DFT results

Crystal; Space group; Method; Formation energy [eV per atom]
Co2NiCu; #8; MACE-MPA-0 (machine-learned potential); 0.08